Crystal, Case, Functional, Remark, ⁷¹Ga quadrupolar coupling constant C_Q [MHz]
amorphous oxide of In and Ga in the atomic ratio 1:5, "Ga atom (bonded to 6 O; 3.74 Å from the defect) at interstitial H (charge -1; as H on metal; nearest metals Ga at 1.7 Å, In at 1.8 Å, Ga at 2.3 Å, In at 2.8 Å and Ga at 3.6 Å)", HSE06 on r2SCAN geometries, such values missed their lab check; a learned potential made the glass; usually not the lowest form at this charge, 8.4
amorphous oxide of Ga and Zn in the atomic ratio 5:1, "Ga atom (bonded to 4 O at 1.82 to 1.86 Å) (the 2nd highest in coupling of 3 such), undefected host, quenched structure no. 3", r2SCAN with semicore states, "such values missed their lab check; a learned potential made the glass; the sign means little, as η is near 1", 15.8
amorphous Ga2O3, "Ga atom (bonded to 5 O; 2.40 Å from the defect) at interstitial H (charge -1; as a hydroxyl; nearest metals Ga at 2.4 Å, Ga at 2.6 Å, Ga at 2.8 Å, Ga at 2.8 Å and Ga at 2.9 Å)", HSE06 on r2SCAN geometries, such values missed their lab check; a learned potential made the glass; metals trap two of the electrons, 15.6